[harmonic transition-state theory on r2SCAN+rVV10//rev-vdW-DF2] the reaction Rh(hfac)(CO)2* → Rh(CO)2* + hfac* on Rh(111) precovered with 11.4 Al per nm², 1.57 nm² cell, hfac: hexafluoroacetylacetonate (remark: the same calculation in rev-vdW-DF2 missed its lab check on clean surfaces' barriers; the layer has a lower arrangement that the search missed; the surface itself rearranges; the search may have missed a lower arrangement of the layer; the slab's lower magnetic state isn't used; may be too fast, as any rise to the separated fragments isn't counted): common logarithm of the reaction probability per molecule striking the surface from the gas at 300 °C = 0.0
[harmonic transition-state theory on rev-vdW-DF2] step 1,3-cyclohexadiene* → cyclo[CH2CHCHCHCHCH]* + H* on Mo(110) bearing a precoverage of 2.9 (CH3)3CN per nm², 1.75 nm² cell, chd: 1,3-cyclohexadiene (remark: this method missed its lab check on clean surfaces' barriers; any barrier to entering the layer is left out; may be too fast, as any rise to the separated fragments isn't counted): log10 of the reactive sticking coefficient at 300 °C, neglecting site blocking by the layer = 0.0
[harmonic transition-state theory on RPBE//rev-vdW-DF2] elementary step CH3CH2OH* ⟶ CH3CHOH* + H* on a Ru(0001) surface precovered with 2,4-dimethylpentadienyl (C7H11) at 1.3 nm⁻², 1.59 nm² cell, dmpd: 2,4-dimethylpentadienyl (remark: any barrier to entering the layer is left out): log10 of the reactive sticking coefficient at 300 °C, neglecting site blocking by the layer = -12.1
[harmonic transition-state theory on optB88-vdW//rev-vdW-DF2] the reaction Ir(EtCp)(chd)* → Ir(EtCp)* + chd* on Ir(211) precovered with 7.7 CO per nm², 1.82 nm² cell, chd: 1,3-cyclohexadiene (remark: the same calculation in rev-vdW-DF2 missed its lab check on clean surfaces' barriers; the barrier may be far too high, as the path may not begin at the reactant's lowest pose; the saddle has no imaginary mode on a rigid slab; may be too fast, as any rise to the separated fragments isn't counted): log10 of the reactive sticking coefficient at 300 °C, neglecting site blocking by the layer = -0.1